Computed values

r²SCAN run on Sc3TaO7 (space group C2/m) finished: volume = 13.2 Å³ per atom